First-principles data

## wurtzite GaN (P63mc), interstitial Rh, charge +1, spin 1, about C3v symmetry, nucleus: N with 4 Ga at 1.92 to 2.13 Å and 1 Rh at 2.22 Å, 2.22 Å from the atom with the most spin, mean of 3 alike
r2SCAN on HSE06 geometries results
C_Q(¹⁴N): 1.03 MHz
Voronoi spin population of the atom: 0.064 electrons

## wurtzite AlN (P63mc), Hf on Al's site next to a vacancy of N, charge 0, spin 1, about Cs symmetry, nucleus: N with 4 Al at 1.90 to 1.93 Å and 1 Hf at 2.90 Å, 2.9 Å from the atom with the most spin
r2SCAN on HSE06 geometries results
C_Q(¹⁴N): 0.61 MHz
Voronoi spin population of the atom: 0.063 electrons

## β-Si3N4 (P63/m), Rh on Si's site, charge -2, spin 3/2, about Cs symmetry, nucleus: N with 3 Si at 1.74 to 1.76 Å, 2.95 Å from the atom with the most spin
r2SCAN on HSE06 geometries results
C_Q(¹⁴N): -2.22 MHz
Voronoi spin population of the atom: 0.046 electrons

## h-BN, pair made of an O-for-N substitution and an O-for-N substitution, at the measured lattice, charge +1, spin 1/2, about Cs symmetry, nucleus: N with 3 B at 1.45 Å, 3.88 Å from the atom with the most spin, mean of 2 alike
r2SCAN on HSE06 geometries results
C_Q(¹⁴N): -0.06 MHz
Voronoi spin population of the atom: 0.003 electrons